Q: What does HSEsol give for rhombohedral CuSr2O2I (R-3m, rhombohedral)?
A: The computed minimum direct band gap is 4.079 eV.